compound  space group  case  theory  result
NaCuZnSnS4  I-4, tetragonal  -  PET-MAD-S 1.6 (machine-learned potential)  bulk modulus B 56 GPa
Cu2CoBr4 (101)  I-42m, tetragonal  4.9 Å film  r2SCAN  surface energy per unit area 0.13 J m-2